Computed values

Q: What does DFT-PBEsol give for tetragonal NbTaB₂ (space group P4/mmm) (on the lattice of NbTaC2)?
A: The calculated band gap is 0.0 eV.